A neutral H interstitial in trigonal Ga6PAs2Sb3 (P3m1) (36-atom simulation cell) was studied in HISS, where its calculated gap between filled and empty levels equals 0.000 eV.

Within HSE06, Zn substituting for Cu in RbCuO (I4/mmm) (1 in 12) (remark: doubtful: a missing or small moment may come from starting with too little spin, or none) is found to have a calculated gap between filled and empty levels of 0.000 eV.

Within PBEsol, B substituting for Al in tetragonal InGa2AlSb4 (I-4) (1-in-4 replacement) is found to have a calculated gap between filled and empty levels of 0.095 eV.

Ta substituting for Zn in 2H-zinc(II) selenide (x_Ta = 12.5%) was studied in PBEsol, where its calculated gap between filled and empty levels equals 0.000 eV.